Within DFT (r2SCAN), a (211) slab of Ni4NbTi5 [P4/m, tetragonal] (NSP calculation) is found to have a work function φ of 4.09 eV.